Computed values

Formula	Space group	Case	Method	Result
lithium hexafluoroarsenate (LiAsF$_6$)	R$\bar{3}$	-	r²SCAN	ratio of the lattice thermal conductivity in r2SCAN at 300 K in the best direction to that in the worst 1.1; lattice thermal conductivity in r2SCAN at 300 K in the worst direction 1.87 W/(m K); mean width of the phonons, as a share of their frequency, in r2SCAN at 300 K 6.9 %; lattice thermal conductivity in its best direction at 300 K by the Boltzmann equation in r2SCAN 2.04 W/(m K); free path beyond which half of the heat is carried at 300 K by the Boltzmann equation in r2SCAN 8.6 nm; mean lattice thermal conductivity with one isotope of each element at 300 K by the Boltzmann equation in r2SCAN 1.93 W/(m K)
ordered Cs$_{0.2}$Na$_{0.2}$Li$_{0.6}$Cl	Pmc2$_1$	-	r²SCAN	density 2.39 g/cm³; energy above competing phases 33 meV/atom; cohesive energy 3.39 eV/atom
CdPtMg$_2$	Fm$\bar{3}$m	wavelength: 633, thickness: 10	PBE	mean absorption of a small sphere in water from 700 to 1350 nm 3.5 μm² per μm³; mean ε2 of the transitions between bands from 800 to 2500 nm 21.9
Bi$_2$Ba$_3$KH	Imm2	-	r²SCAN	energy of formation -0.97 eV/atom